Relaxed structures from a DFT study of Ga on As's site near the interface of Al2O3 on cation-terminated In0.5Ga0.5As(001)

They can include metastable forms and reference structures, such as a clean host or a free molecule. Learned potentials proposed many of the starting structures, and made any amorphous part.

A periodic cell (Al58As47Ga29H2In28O98, charge -2), relaxed in r2SCAN:
262
Lattice="11.849 0 0 0 11.7451 0 0.4268 0.5867 31.418" pbc="T T T"
In 6.543 5.631 0.03
In 0.467 0.122 0.072
Ga 9.106 3.139 0.099
O 7.877 10.601 0.132
Ga 2.677 3.313 0.245
In 11.44 6.612 0.275
In 6.137 0.075 0.458
Ga 8.979 9.282 0.849
Ga 2.917 9.186 0.871
As 4.398 4.745 1.505
As 7.66 1.821 1.651
As 10.267 4.716 1.655
As 7.544 7.474 1.743
As 1.692 1.674 1.825
As 1.56 7.475 1.823
As 10.557 10.782 1.88
As 4.436 10.64 2.011
In 0.058 3.222 3.123
In 5.934 3.275 3.081
Ga 9.032 0.37 3.221
Ga 3.12 6.086 3.181
Ga 8.895 6.081 3.244
In 6.011 8.967 3.287
In 0.091 9.118 3.319
Ga 3.015 0.354 3.4
As 1.708 4.638 4.609
As 7.652 10.544 4.606
As 4.476 1.801 4.709
As 10.321 1.837 4.703
As 7.533 4.635 4.684
As 4.347 7.588 4.719
As 10.31 7.571 4.664
As 1.696 10.549 4.786
In 6.052 0.242 6.127
Ga 3.048 3.221 6.149
In 0.116 6.121 6.105
Ga 8.969 9.076 6.124
In 11.898 0.31 6.172
Ga 8.935 3.227 6.179
In 5.985 6.135 6.178
Ga 3.036 9.075 6.225
As 7.603 1.728 7.621
As 1.681 1.767 7.608
As 4.384 4.668 7.626
As 10.353 4.677 7.586
As 1.657 7.591 7.625
As 7.597 7.634 7.596
As 4.436 10.549 7.61
As 10.312 10.539 7.597
Ga 8.996 6.158 9.04
Ga 3.049 0.276 9.06
Ga 8.968 0.26 9.093
In 5.989 3.194 9.097
In 11.919 3.207 9.116
Ga 3.022 6.124 9.095
In 5.994 9.071 9.116
In 11.887 9.058 9.091
As 4.398 1.721 10.543
As 7.638 4.688 10.471
As 4.403 7.56 10.538
As 7.602 10.544 10.548
As 1.656 10.555 10.476
As 10.337 1.707 10.56
As 1.655 4.694 10.567
As 10.326 7.57 10.567
Ga 2.975 9.044 11.923
In 6.036 0.296 12.038
Ga 3.026 3.2 12.009
Ga 8.969 3.235 11.988
In 6.071 6.119 12.004
Ga 8.937 9.042 12.017
In 11.954 0.24 12.052
In 11.922 6.126 12.121
As 4.366 10.49 13.321
As 4.47 4.646 13.401
As 1.613 1.809 13.475
As 7.622 1.811 13.476
As 10.294 4.631 13.528
As 7.588 7.608 13.526
As 1.66 7.684 13.503
As 10.312 10.48 13.451
Ga 3.038 11.988 14.729
Ga 3.038 6.101 14.848
In 5.943 9.15 14.908
Ga 8.983 12.01 14.869
In 5.92 3.154 15.018
Ga 9.003 6.147 15.038
In 11.73 8.943 15.066
In 11.855 3.249 15.168
Ga 1.985 4.452 16.178
As 1.562 10.669 16.18
As 4.532 1.333 16.334
As 7.475 10.736 16.288
As 4.423 7.601 16.363
As 10.345 1.515 16.487
As 7.626 4.537 16.483
As 10.381 7.385 16.697
Ga 8.771 9.063 17.44
Ga 2.824 9.09 17.497
Ga 3.129 2.868 17.571
In 6.373 6.455 17.707
In 0.485 0.477 18.021
Ga 8.863 2.788 17.955
In 1.424 5.836 18.159
O 1.514 7.931 18.205
In 6.105 12.071 18.266
O 7.374 8.135 18.359
O 1.676 2.089 18.649
O 7.843 1.471 18.926
O 4.383 3.302 18.963
H 9.614 3.653 19.002
O 2.743 10.019 19.131
O 8.732 10.134 19.125
O 4.382 0.677 19.637
O 3.354 6.003 19.551
Al 1.174 8.668 19.731
Al 7.211 9.273 19.708
O 5.703 10.195 19.66
Al 4.62 4.823 19.771
O 6.057 5.877 19.76
O 0.822 4.659 19.876
O 11.389 9.317 19.854
O 11.663 11.746 19.942
Al 1.214 2.969 20.1
Al 10.166 10.661 20.097
Al 4.012 10.759 20.124
Al 4.424 2.245 20.559
Al 8.055 1.495 20.731
O 12.059 7.18 20.701
O 11.518 2.512 20.84
O 6.325 2.225 20.913
O 2.423 8.374 20.994
O 9.614 0.536 21.107
O 2.664 2.938 21.125
Al 3.188 6.844 21.051
O 7.247 8.225 21.187
Al 0.553 5.609 21.288
Al 6.26 6.722 21.331
O 4.816 4.066 21.38
Al 11.008 8.452 21.438
O 8.617 3.128 21.498
O 9.589 9.689 21.52
Al 11.466 0.833 21.576
O 3.247 10.68 21.841
Al 10.352 3.327 21.93
Al 6.767 3.708 21.902
O 7.388 11.938 21.914
O 4.641 6.949 22.016
O 2.235 5.704 22.072
O 4.359 1.27 22.196
O 10.999 4.98 22.196
O 7.007 5.461 22.34
O 1.273 0.947 22.392
Al 3.146 4.086 22.45
O 9.902 7.463 22.494
Al 8.48 8.615 22.518
O 0.4 9.181 22.537
Al 2.228 9.311 22.491
Al 6.041 1.121 22.59
Al 2.925 0.439 22.803
Al 9.03 11.477 22.775
O 10.904 11.518 23.067
O 11.043 2.428 23.297
O 6.581 2.729 23.363
Al 10.325 6.067 23.466
O 1.645 3.775 23.613
O 4.213 4.761 23.72
O 2.928 8.136 23.665
O 8.544 10 23.723
Al 1.046 2.1 23.778
Al 3.824 6.568 23.803
O 8.875 1.171 23.941
O 7.61 7.709 23.851
Al 11.876 10.319 23.858
Al 7.346 5.995 24.024
O 1.844 10.373 24.137
O 9.013 5.202 24.241
O 6.204 0.484 24.373
O 2.829 1.337 24.356
O 11.789 6.394 24.434
Al 7.379 1.788 24.59
Al 1.213 5.125 24.727
O 5.275 6.81 24.777
Al 10.345 1.687 24.878
Al 2.435 9.005 25.126
Al 8.184 8.956 25.12
O 12.123 1.446 25.228
O 11.055 9.585 25.241
Al 5.088 4.709 25.259
O 6.854 4.822 25.251
O 2.656 5.952 25.268
O 6.362 9.558 25.418
O 9.495 7.593 25.567
Al 8.575 4.152 25.71
Al 11.43 7.796 25.706
O 10.26 3.361 25.804
Al 6.101 11.251 25.843
Al 3.727 1.5 25.872
Al 5.409 8.168 25.911
O 4.667 3.063 25.977
O 7.854 2.533 26.066
O 1.27 8.325 26.234
O 9.776 0.509 26.278
O 1.054 4.319 26.313
O 3.751 8.774 26.26
O 4.601 11.836 26.538
O 8.608 9.713 26.716
Al 10.305 10.519 26.7
Al 0.774 1.056 26.834
O 4.56 5.381 26.933
Al 2.645 5.117 27.019
O 11.165 6.579 27.049
O 2.426 1.509 27.119
Al 11.445 3.668 27.094
Al 9.401 6.664 27.058
O 6.587 7.487 27.103
O 12.127 11.185 27.073
O 6.972 12.061 27.208
O 8.751 5.053 27.259
Al 8.485 1.288 27.361
Al 2.621 8.102 27.619
Al 4.882 3.679 27.742
O 11.583 2.072 27.874
O 1.942 6.456 27.996
Al 7.645 8.844 28.047
O 3.125 3.821 28.213
Al 5.619 6.345 28.15
O 10.84 9.46 28.213
Al 5.436 12.121 28.349
Al 12.128 6.211 28.447
O 4.181 7.566 28.444
O 4.938 2.107 28.478
O 8.823 2.672 28.537
O 6.295 4.624 28.488
O 8.883 7.469 28.474
O 6.076 9.72 28.465
Al 12.23 10.422 28.626
Al 8.04 4.227 28.722
O 11.764 4.501 28.691
O 1.975 9.53 28.707
Al 3.103 1.966 28.756
O 9.252 12.056 28.823
O 3.731 11.91 29.141
Al 10.581 1.411 29.227
Al 10.009 8.482 29.463
Al 5.212 8.575 29.453
O 8.456 9.509 29.529
O 11.451 7.191 29.678
O 11.763 11.774 29.727
O 6.21 7.126 29.762
Al 3.043 10.487 29.772
Al 8.085 11.167 29.789
O 6.532 12.042 29.83
O 1.737 2.133 29.912
Al 0.656 3.538 30.02
O 8.348 4.757 30.433
O 10.909 2.678 30.567
O 4.196 9.397 30.599
H 4.134 3.243 30.689
O 1.507 4.655 31.063
O 10.47 8.818 31.182
O 2.15 10.794 31.252

A periodic cell (Al58As47Ga29H2In28O98, charge -1, net moment 1 μB), relaxed in r2SCAN:
262
Lattice="11.849 0 0 0 11.7451 0 0.4268 0.5867 31.418" pbc="T T T"
In 6.526 5.649 0.023
In 0.479 0.122 0.08
Ga 9.091 3.147 0.095
Ga 2.68 3.317 0.249
O 7.873 10.605 0.151
In 11.433 6.612 0.278
In 6.13 0.074 0.479
Ga 2.909 9.17 0.856
Ga 8.976 9.283 0.862
As 4.404 4.739 1.504
As 7.664 1.818 1.654
As 10.266 4.708 1.653
As 7.545 7.465 1.745
As 1.706 1.667 1.828
As 1.562 7.46 1.819
As 10.566 10.776 1.88
As 4.428 10.617 2.009
In 0.058 3.208 3.114
In 5.939 3.267 3.078
Ga 9.039 0.36 3.215
Ga 3.122 6.07 3.176
Ga 8.896 6.065 3.241
In 6.009 8.95 3.285
In 0.096 9.105 3.314
Ga 3.019 0.332 3.401
As 1.719 4.612 4.601
As 7.664 10.52 4.595
As 4.487 1.778 4.702
As 10.333 1.817 4.7
As 7.543 4.614 4.686
As 4.356 7.561 4.717
As 10.319 7.55 4.658
As 1.704 10.523 4.789
In 6.067 0.215 6.11
Ga 3.058 3.192 6.139
In 0.128 6.094 6.087
Ga 8.977 9.051 6.114
In 11.905 0.284 6.165
Ga 8.947 3.201 6.172
In 5.994 6.109 6.175
Ga 3.046 9.04 6.217
As 1.695 1.733 7.602
As 7.622 1.688 7.613
As 4.401 4.63 7.623
As 10.375 4.645 7.575
As 1.675 7.546 7.619
As 7.613 7.603 7.593
As 4.458 10.513 7.591
As 10.323 10.506 7.594
Ga 3.068 0.229 9.03
Ga 9.019 6.121 9.018
Ga 8.981 0.222 9.087
In 6.007 3.148 9.079
In 11.934 3.172 9.104
Ga 3.038 6.078 9.09
In 6.009 9.041 9.104
In 11.9 9.012 9.067
As 7.675 4.633 10.445
As 1.686 10.496 10.445
As 4.422 1.659 10.523
As 4.421 7.521 10.529
As 10.356 1.667 10.556
As 1.679 4.638 10.572
As 10.348 7.523 10.555
As 7.616 10.505 10.554
In 6.114 6.076 11.949
Ga 2.982 8.989 11.914
In 6.045 0.251 12.04
Ga 3.054 3.118 11.985
Ga 8.992 3.193 11.983
Ga 8.963 8.995 11.996
In 11.991 11.926 12
In 11.942 6.079 12.106
As 4.516 4.585 13.335
As 4.373 10.432 13.325
As 10.369 10.423 13.416
As 1.648 1.716 13.465
As 7.627 1.78 13.483
As 10.334 4.575 13.536
As 7.629 7.535 13.5
As 1.677 7.622 13.509
Ga 3.05 5.964 14.78
Ga 3.005 11.867 14.757
Ga 9.035 11.963 14.787
In 5.918 9.009 14.855
In 5.97 3.207 15.018
Ga 9.043 6.101 15.029
In 11.887 3.136 15.141
In 11.748 8.89 15.068
Ga 2.108 4.215 16.122
As 7.574 10.573 16.13
As 4.63 1.27 16.281
As 4.421 7.451 16.316
As 1.574 10.562 16.267
As 10.322 1.47 16.475
As 7.665 4.544 16.52
As 10.415 7.314 16.711
Ga 2.896 8.945 17.52
Ga 8.806 8.994 17.468
In 6.398 6.469 17.738
In 0.385 0.408 18.018
Ga 8.915 2.818 17.959
Ga 3.402 2.038 18.128
In 1.74 5.641 18.148
In 6.432 11.958 18.052
O 1.537 7.779 18.216
O 7.33 8.198 18.404
O 1.621 2.008 18.704
O 7.894 1.502 18.928
O 4.418 3.305 19.039
H 9.713 3.657 18.988
O 3.29 9.921 18.959
O 8.75 10.181 19.076
O 4.082 0.862 19.591
O 3.413 5.997 19.575
Al 0.882 8.299 19.714
Al 7.248 9.365 19.746
O 5.915 10.552 19.708
Al 4.672 4.818 19.821
O 6.098 5.871 19.789
O 11.271 9.228 19.835
O 0.852 4.634 19.868
O 11.671 11.673 19.978
Al 1.208 2.942 20.146
Al 10.145 10.658 20.111
Al 4.116 10.886 20.082
Al 8.039 1.489 20.747
Al 4.443 2.288 20.695
O 11.87 7.084 20.735
O 11.499 2.499 20.844
O 6.316 2.21 20.943
O 2.259 8.344 20.872
Al 3.162 6.883 21.042
O 9.607 0.54 21.1
O 2.664 2.956 21.172
O 7.187 8.287 21.205
Al 0.516 5.544 21.3
Al 6.251 6.748 21.349
O 4.828 4.065 21.437
O 8.597 3.127 21.509
Al 10.899 8.444 21.483
O 9.515 9.692 21.514
Al 11.46 0.818 21.584
O 3.228 10.661 21.75
Al 6.78 3.713 21.939
Al 10.329 3.304 21.95
O 2.2 5.723 22.042
O 4.616 6.982 21.994
O 7.402 11.946 21.953
O 4.376 1.172 22.202
O 10.96 4.956 22.216
O 1.269 0.951 22.384
O 6.986 5.483 22.366
Al 2.167 9.311 22.372
Al 3.104 4.127 22.483
O 9.818 7.463 22.523
O 0.339 9.163 22.524
Al 6.052 1.099 22.645
Al 8.414 8.643 22.554
Al 9.021 11.499 22.804
Al 2.897 12.115 22.819
O 10.891 11.511 23.048
O 11.043 2.416 23.303
O 6.569 2.728 23.39
Al 10.284 6.065 23.477
O 1.616 3.8 23.619
O 2.879 8.149 23.575
O 4.183 4.795 23.733
O 8.537 10.021 23.747
Al 1.051 2.102 23.782
Al 3.8 6.601 23.821
Al 11.86 10.322 23.845
O 7.568 7.74 23.879
O 8.881 1.196 23.959
O 1.847 10.412 24.043
Al 7.299 6.027 24.058
O 2.829 1.344 24.345
O 8.974 5.221 24.261
O 6.218 0.489 24.406
O 11.757 6.409 24.423
Al 7.384 1.8 24.623
Al 1.184 5.154 24.739
O 5.266 6.847 24.762
Al 10.344 1.717 24.907
Al 2.425 9.028 25.049
Al 8.173 8.979 25.148
O 12.123 1.46 25.234
O 11.045 9.613 25.235
Al 5.068 4.697 25.262
O 6.824 4.834 25.269
O 2.626 5.999 25.255
O 6.362 9.584 25.434
O 9.483 7.618 25.572
Al 8.561 4.176 25.729
Al 11.414 7.821 25.697
O 10.259 3.392 25.809
Al 3.715 1.503 25.877
Al 5.405 8.194 25.913
Al 6.101 11.265 25.881
O 4.651 3.065 25.977
O 7.853 2.558 26.086
O 1.265 8.361 26.176
O 3.735 8.808 26.188
O 9.77 0.537 26.295
O 1.049 4.343 26.319
O 4.593 11.85 26.552
O 8.608 9.743 26.729
Al 10.302 10.545 26.708
Al 0.767 1.077 26.846
O 4.541 5.393 26.914
Al 2.635 5.143 27.025
O 11.163 6.607 27.046
O 2.419 1.525 27.125
Al 11.44 3.693 27.109
Al 9.397 6.688 27.067
O 6.6 7.5 27.085
O 12.119 11.204 27.07
O 6.968 12.089 27.233
O 8.744 5.08 27.269
Al 8.482 1.315 27.391
Al 2.614 8.14 27.565
Al 4.869 3.695 27.746
O 11.574 2.093 27.878
O 1.935 6.499 27.974
Al 5.619 6.362 28.125
Al 7.648 8.867 28.057
O 3.115 3.845 28.215
O 10.84 9.475 28.213
Al 12.128 6.24 28.446
O 4.188 7.606 28.369
Al 5.433 12.147 28.373
O 4.929 2.129 28.487
O 8.801 2.701 28.548
O 6.281 4.646 28.474
O 8.88 7.491 28.483
O 6.076 9.735 28.454
Al 12.233 10.434 28.621
Al 8.024 4.252 28.729
O 11.77 4.528 28.698
O 1.981 9.553 28.673
Al 3.096 1.984 28.767
O 9.255 12.085 28.847
Al 10.602 1.416 29.244
O 3.727 11.929 29.154
Al 5.201 8.588 29.427
Al 10.01 8.502 29.471
O 8.458 9.532 29.535
O 6.182 7.133 29.747
O 11.453 7.214 29.679
O 11.776 11.783 29.726
Al 3.038 10.496 29.761
Al 8.088 11.188 29.809
O 6.529 12.053 29.848
O 1.726 2.149 29.914
Al 0.652 3.559 30.032
O 8.331 4.777 30.439
O 10.906 2.695 30.569
O 4.182 9.393 30.579
H 4.125 3.241 30.683
O 1.511 4.667 31.076
O 10.466 8.823 31.19
O 2.139 10.781 31.242

A periodic cell (Al58As47Ga29H2In28O98, charge -1, net moment 1 μB), relaxed in r2SCAN:
262
Lattice="11.849 0 0 0 11.7451 0 0.4268 0.5867 31.418" pbc="T T T"
In 6.544 5.633 0.025
In 0.478 0.117 0.069
Ga 9.111 3.138 0.103
O 7.882 10.595 0.137
Ga 2.682 3.315 0.249
In 11.443 6.613 0.278
In 6.144 0.073 0.458
Ga 2.926 9.181 0.865
Ga 8.987 9.281 0.856
As 4.398 4.755 1.513
As 7.661 1.823 1.655
As 10.268 4.72 1.661
As 7.545 7.476 1.748
As 1.692 1.677 1.83
As 1.561 7.481 1.828
As 10.561 10.789 1.884
As 4.436 10.646 2.009
In 0.061 3.232 3.124
In 5.937 3.283 3.079
Ga 9.034 0.379 3.223
Ga 3.119 6.098 3.188
Ga 8.897 6.087 3.247
In 6.013 8.977 3.286
In 0.097 9.128 3.32
Ga 3.019 0.362 3.401
As 1.701 4.656 4.622
As 7.649 10.558 4.614
As 4.474 1.817 4.714
As 10.319 1.854 4.708
As 7.531 4.646 4.691
As 4.345 7.608 4.726
As 10.309 7.586 4.669
As 1.697 10.564 4.793
In 6.05 0.262 6.13
Ga 3.047 3.242 6.149
In 0.109 6.143 6.116
Ga 8.969 9.093 6.124
In 11.899 0.33 6.168
Ga 8.933 3.244 6.183
In 5.984 6.154 6.173
Ga 3.039 9.097 6.23
As 7.598 1.748 7.635
As 1.677 1.79 7.613
As 4.38 4.696 7.631
As 10.337 4.703 7.604
As 1.658 7.618 7.638
As 7.592 7.654 7.601
As 4.431 10.579 7.626
As 10.311 10.563 7.601
Ga 3.042 0.312 9.067
Ga 8.968 0.28 9.094
In 5.985 3.226 9.093
In 11.919 3.237 9.11
Ga 3.026 6.156 9.1
Ga 8.975 6.183 9.054
In 5.999 9.099 9.113
In 11.894 9.098 9.09
As 7.599 4.729 10.505
As 1.642 10.607 10.501
As 10.33 1.742 10.56
As 4.392 1.763 10.555
As 1.652 4.727 10.571
As 4.404 7.602 10.553
As 10.328 7.603 10.561
As 7.604 10.566 10.563
Ga 2.982 9.1 11.92
In 6.033 0.332 12.027
Ga 3.021 3.245 12.012
Ga 8.954 3.263 11.972
Ga 8.951 9.062 12.012
In 11.939 0.302 12.071
In 6.029 6.158 12.055
In 11.916 6.165 12.106
As 4.37 10.54 13.334
As 7.614 1.847 13.473
As 1.621 1.868 13.501
As 10.307 4.64 13.508
As 4.4 4.697 13.471
As 7.624 7.625 13.547
As 1.667 7.718 13.486
As 10.298 10.521 13.465
Ga 3.061 0.315 14.739
Ga 8.969 0.312 14.874
Ga 2.97 6.161 14.922
In 5.962 9.175 14.88
In 5.943 3.225 15.001
Ga 8.993 6.087 15.024
In 11.814 9.041 15.023
In 11.884 3.327 15.18
As 1.612 10.723 16.203
As 4.491 1.493 16.336
As 4.495 7.597 16.334
As 7.437 10.789 16.286
Ga 1.828 4.686 16.421
As 10.342 1.574 16.466
As 7.637 4.561 16.516
As 10.375 7.478 16.616
Ga 2.906 9.064 17.392
Ga 8.748 9.127 17.465
Ga 3.071 2.996 17.672
In 6.386 6.465 17.768
In 0.425 0.522 17.997
Ga 8.878 2.808 17.981
O 1.547 8.001 18.147
In 6.084 0.41 18.271
In 0.51 6.156 18.318
O 7.397 8.159 18.378
O 1.677 2.065 18.651
O 7.854 1.492 18.932
O 4.407 3.293 18.984
H 9.638 3.689 19.01
O 2.839 10.023 19.088
O 8.774 10.157 19.109
O 3.427 6.005 19.524
O 4.38 0.684 19.623
Al 1.391 8.983 19.579
Al 7.249 9.288 19.747
O 5.753 10.226 19.68
O 0.805 4.596 19.819
Al 4.638 4.821 19.792
O 6.117 5.83 19.786
O 11.538 9.319 19.843
O 11.683 11.746 19.935
Al 1.207 2.926 20.105
Al 10.223 10.622 20.107
Al 4.075 10.77 20.144
O 11.826 6.939 20.487
Al 4.423 2.234 20.585
Al 8.054 1.469 20.746
O 11.507 2.481 20.838
O 6.319 2.193 20.925
O 2.304 8.311 20.948
Al 3.154 6.811 20.995
O 9.614 0.482 21.112
O 2.66 2.915 21.125
O 7.246 8.206 21.192
Al 0.522 5.505 21.272
Al 11.05 8.33 21.337
O 4.816 4.03 21.396
Al 6.25 6.71 21.351
O 9.634 9.536 21.41
O 8.613 3.09 21.51
Al 11.468 0.813 21.601
O 3.229 10.613 21.804
Al 6.752 3.688 21.917
O 7.392 11.919 21.93
Al 10.343 3.275 21.951
O 2.19 5.671 22.023
O 4.606 6.937 21.992
O 4.354 1.19 22.189
O 11.011 4.899 22.245
O 1.284 0.913 22.387
Al 3.13 4.075 22.447
O 6.983 5.44 22.361
O 9.936 7.387 22.48
Al 8.537 8.552 22.492
O 0.378 9.041 22.531
Al 2.196 9.242 22.467
Al 6.036 1.09 22.61
Al 9.024 11.489 22.802
Al 2.915 12.106 22.817
O 10.906 11.44 23.026
O 11.051 2.337 23.281
O 6.57 2.7 23.374
Al 10.328 6.02 23.486
O 1.651 3.742 23.615
O 2.923 8.1 23.64
O 4.207 4.75 23.71
O 8.595 9.96 23.671
Al 1.07 2.057 23.787
Al 3.846 6.557 23.792
O 7.64 7.687 23.836
Al 11.845 10.22 23.816
O 8.882 1.157 23.961
Al 7.328 5.984 24.042
O 1.826 10.328 24.075
O 8.999 5.173 24.249
O 6.214 0.459 24.383
O 2.834 1.283 24.36
O 11.795 6.356 24.447
Al 7.377 1.772 24.608
Al 1.226 5.1 24.732
O 5.308 6.804 24.747
Al 10.355 1.676 24.906
Al 8.209 8.938 25.095
Al 2.437 8.978 25.1
O 12.132 1.44 25.24
O 11.057 9.552 25.24
Al 5.082 4.668 25.253
O 6.844 4.794 25.26
O 2.669 5.936 25.262
O 6.385 9.542 25.395
O 9.506 7.564 25.562
Al 8.574 4.138 25.718
Al 11.438 7.764 25.705
O 10.271 3.351 25.8
Al 3.73 1.466 25.88
Al 5.426 8.157 25.896
Al 6.112 11.224 25.856
O 4.663 3.033 25.973
O 7.864 2.517 26.077
O 1.279 8.309 26.219
O 3.76 8.759 26.226
O 9.786 0.494 26.285
O 1.069 4.3 26.318
O 4.608 11.807 26.544
O 8.62 9.699 26.695
Al 10.319 10.501 26.698
Al 0.779 1.042 26.847
O 4.568 5.362 26.92
Al 2.654 5.105 27.023
O 2.432 1.491 27.126
Al 11.455 3.66 27.098
Al 9.408 6.648 27.062
O 11.172 6.563 27.058
O 6.597 7.473 27.09
O 12.134 11.168 27.07
O 6.981 12.045 27.212
O 8.757 5.038 27.264
Al 8.493 1.271 27.374
Al 2.629 8.093 27.603
Al 4.891 3.662 27.742
O 11.586 2.063 27.878
O 1.949 6.449 27.992
Al 7.653 8.836 28.033
Al 5.628 6.332 28.137
O 3.137 3.81 28.216
O 10.844 9.45 28.216
O 4.191 7.56 28.42
O 6.077 9.712 28.444
Al 5.442 12.101 28.354
O 4.947 2.09 28.476
O 8.835 2.66 28.547
O 6.301 4.611 28.485
Al 12.138 6.203 28.456
O 8.887 7.461 28.47
Al 12.235 10.411 28.628
Al 8.045 4.215 28.727
O 11.775 4.492 28.695
O 1.982 9.519 28.697
Al 3.112 1.954 28.761
O 9.258 12.046 28.831
O 3.737 11.899 29.146
Al 10.582 1.409 29.233
Al 5.216 8.567 29.438
Al 10.01 8.474 29.464
O 8.454 9.499 29.522
O 11.456 7.185 29.683
O 11.77 11.768 29.726
O 6.21 7.116 29.752
Al 3.046 10.473 29.766
Al 8.091 11.156 29.794
O 6.537 12.026 29.835
O 1.746 2.128 29.918
Al 0.663 3.533 30.026
O 8.35 4.752 30.438
O 10.915 2.675 30.575
O 4.201 9.384 30.592
H 4.145 3.245 30.698
O 1.512 4.653 31.068
O 10.47 8.814 31.184
O 2.153 10.782 31.248
